Simulation summary

rSCAN gives a film, in (001) orientation, of aluminum nitride (approximately 8 Å thick, with Sc on the outermost Al sites) an ionization energy of 2.5 eV.